First-principles data

At the r2SCAN level, calcite calcium carbonate [R-3c, rhombohedral] shows a lattice constant a of 5.021 Å, a lattice constant c of 16.96 Å, a density of 2.693 g/cm³, a mean distance to the nearest neighbour of 1.506 Å, a shortest distance from Ca to its first shell of neighbours of 2.363 Å and a longest distance from Ca to its first shell of neighbours of 2.363 Å. Measurements on it find a = 4.99, c = 17.062 Å (calcite, powder, precipitated at 80 C, no additive, XRD) and a density of 2.7 g/cm³ (298 K).